Simulation summary

- cubic MgO (space group Fm$\bar{3}$m, #225), $\mathrm{V_{Mg}}$-$\mathrm{Na_{Mg}}$ pair, q = +1, S = 2, near-C2v point group: DD-PBE0 on HSE06 geometries net spin on all the Mg atoms -0.05 electrons, net spin on all the Na atoms 0.00 electrons, net spin on all the O atoms 4.05 electrons